Calculated properties

ωB97M-V//ωB97X-D3(BJ) gives the gas-phase dissociation Hf(vinyl)(NMe2)3 → Hf(vinyl)(NMe2)2 + NMe2 (remark: not checked against measurements) a bond dissociation energy at 0 K of 4.20 eV.

B2GP-PLYP-D3(BJ)//ωB97X-D3(BJ) gives the gas-phase dissociation Ti(CH2tBu)Cl3 → Ti(CH2tBu)Cl2 + Cl (remark: not checked against measurements) a bond dissociation energy at 0 K of 4.38 eV.

r2SCAN-D4//ωB97X-D3(BJ) gives the gas-phase dissociation NbF5(PMe3) → NbF5 + PMe3 (remark: not checked against measurements) a bond dissociation energy at 0 K of 1.15 eV.

CCSD(T)//ωB97X-D3(BJ) predicts that the gas-phase dissociation ScH(iPr)2 → ScH(iPr) + iPr (remark: not checked against measurements) has a bond dissociation energy at 0 K of 2.84 eV.

r2SCAN-D4//ωB97X-D3(BJ) predicts that WOCl4·py(g) → WOCl4(g) + py(g) (py: pyridine) (remark: not checked against measurements) has a bond dissociation energy at 0 K of 0.98 eV.

CCSD(T)//ωB97X-D3(BJ) predicts that the unimolecular gas-phase decomposition of Ti(GeH3)Cl3 to TiCl3 + GeH3 (remark: not checked against measurements; some of this molecule's thresholds have a large triples correction) has a bond dissociation energy at 0 K of 1.79 eV.

PBE0-D3(BJ)//ωB97X-D3(BJ) gives the gas-phase dissociation MoCl5(OSiMe3) → MoCl5 + OSiMe3 (remark: not checked against measurements) a bond dissociation energy at 0 K of 2.50 eV.

r2SCAN-D4//ωB97X-D3(BJ) predicts that the gas-phase dissociation ScCl2(OSiMe3) → ScCl2 + OSiMe3 (remark: not checked against measurements) has a bond dissociation energy at 0 K of 5.75 eV.

B2GP-PLYP-D3(BJ)//ωB97X-D3(BJ) predicts that the gas-phase dissociation MoF5(NiPr2) → MoF4(NiPr2) + F (remark: not checked against measurements) has a bond dissociation energy at 0 K of 3.46 eV.

r2SCAN-D4//ωB97X-D3(BJ) predicts that the gas-phase dissociation Y(allyl)3 → Y(allyl)2 + allyl (remark: not checked against measurements) has a bond dissociation energy at 0 K of 2.97 eV.

ωB97M-V//ωB97X-D3(BJ) predicts that the gas-phase dissociation NbCl5(NMe3) → NbCl5 + NMe3 (remark: not checked against measurements) has a bond dissociation energy at 0 K of 0.97 eV.

PBE0-D3(BJ)//ωB97X-D3(BJ) predicts that the gas-phase dissociation Mn(EtCp)(OH) → Mn(OH) + EtCp (remark: not checked against measurements) has a bond dissociation energy at 0 K of 3.10 eV.

CCSD(T)//ωB97X-D3(BJ) gives the gas-phase dissociation SiMe3(OtBu) → SiMe3 + OtBu (remark: not checked against measurements) a bond dissociation energy at 0 K of 5.15 eV.

PBE0-D3(BJ)//ωB97X-D3(BJ) gives the gas-phase dissociation TeCl(NHtBu) → TeCl + NHtBu (remark: not checked against measurements) a bond dissociation energy at 0 K of 2.22 eV.

PBE0-D3(BJ)//ωB97X-D3(BJ) predicts that the gas-phase dissociation SeMe(NHtBu) → Se(NHtBu) + CH3 (remark: not checked against measurements) has a bond dissociation energy at 0 K of 2.22 eV.

B2GP-PLYP-D3(BJ)//ωB97X-D3(BJ) predicts that the gas-phase dissociation Ru(CO)3(NCMe) → Ru(CO)2(NCMe) + CO (NCMe: acetonitrile) (remark: not checked against measurements) has a bond dissociation energy at 0 K of 1.57 eV.

PBE0-D3(BJ)//ωB97X-D3(BJ) gives the gas-phase dissociation Sc(NH2)(OEt)2 → Sc(NH2)(OEt) + OEt (remark: not checked against measurements; a structure keeps a stray imaginary mode) a bond dissociation energy at 0 K of 4.78 eV.

CCSD(T)//ωB97X-D3(BJ) gives the gas-phase dissociation Nb(NtBu)(OH) → Nb(OH) + NtBu (remark: not checked against measurements; a ground state's spin is unsure) a bond dissociation energy at 0 K of 5.64 eV.

CCSD(T)//ωB97X-D3(BJ) gives the gas-phase dissociation VCl3(SMe) → VCl2(SMe) + Cl (remark: not checked against measurements; some of this molecule's thresholds have a large triples correction) a bond dissociation energy at 0 K of 3.58 eV.

r2SCAN-D4//ωB97X-D3(BJ) gives the gas-phase dissociation BMe2Ph → BMe2 + Ph (remark: not checked against measurements) a bond dissociation energy at 0 K of 4.60 eV.

ωB97M-V//ωB97X-D3(BJ) predicts that the gas-phase dissociation In(NH2)(NHtBu)2 → In(NHtBu)2 + NH2 (remark: not checked against measurements) has a bond dissociation energy at 0 K of 3.09 eV.

B2GP-PLYP-D3(BJ)//ωB97X-D3(BJ) predicts that the gas-phase dissociation MoO2(NH2)(iPr-amd) → MoO2(iPr-amd) + NH2 (iPr-amd: N,N'-diisopropylacetamidinato) (remark: not checked against measurements) has a bond dissociation energy at 0 K of 2.94 eV.

ωB97M-V//ωB97X-D3(BJ) predicts that the gas-phase dissociation PH(NEtMe)2 → PH(NEtMe) + NEtMe (remark: not checked against measurements) has a bond dissociation energy at 0 K of 2.86 eV.

CCSD(T)//ωB97X-D3(BJ) predicts that the gas-phase dissociation Sb(NMe2)3 → Sb(NMe2)2 + NMe2 (remark: not checked against measurements) has a bond dissociation energy at 0 K of 2.43 eV.